First-principles data

When a Sc₂VN₃(101̄0) slab [P3̄m1] (8.0 Å film) is calculated with r2SCAN+D3(BJ), the electronic DOS in a window of about ±0.2 eV centered on the Fermi energy is 0.411 states/eV per atom.

We ran DFT-PBEsol on the (100) surface of TiTaSi4 [C2/m] (6.8 Å film) (remark: doubtful) and found that its electronic DOS in a window of about ±0.2 eV centered on the Fermi energy is 0.589 states/eV per atom.

We ran DFT-PBEsol on a PtNiGeSi(110) slab [P4mm] (4.7 Å film) and found that its electronic DOS in a window of about ±0.2 eV centered on the Fermi energy is 0.277 states/eV per atom.

We ran optB88-vdW on VPBr [P3m1] and found that its electronic DOS in a window of about ±0.2 eV centered on the Fermi energy is 0.724 states/eV per atom, its average v_F is 1.581 10⁵ m/s, its spin polarisation of the electronic states near the Fermi level is 97.07 % and its maximum local spin moment is 0.946 μ_B.